## monoclinic ZrO2 (P21/c), Cl on O's site next to Mg on Zr's site, charge -1, on the O site with 3 Zr at 2.05 to 2.16 Å, atom: Zr with 6 O at 2.05 to 2.26 Å and 1 Cl at 2.54 Å, 2.5 Å from the defect
PBEsol ΔSCF on r²SCAN geometries results
remark: such values missed their lab check, which had only other elements
change in zirconium 3d binding energy from its perfect-crystal value: -0.18 eV

## Hf$_{0.5}$Zr$_{0.5}$O$_2$/SiO$_2$ (IL)/Si(001), Zr atom (bonded to 5 O at 2.00 to 2.37 Å and 1 H at 2.28 Å; bonded to the added H; 4.8 Å into the amorphous Hf0.5Zr0.5O2 from the SiO2/Hf0.5Zr0.5O2 interface nearest the channel's upper face) at interstitial H (charge -1; 4.4 Å into the amorphous Hf0.5Zr0.5O2 from the SiO2/Hf0.5Zr0.5O2 interface nearest the channel's lower face) in a stack
r²SCAN ΔSCF on HSE06 geometries results
remark: atoms' shifts narrowly missed their lab check; one small model of the interface; includes a wider rearrangement of the stack; without the defect, a final state kept from drawing electrons into an empty level; a final state kept from drawing electrons into an empty level
Zr 3d core-level shift relative to the same atom in the defect-free structure: -0.36 eV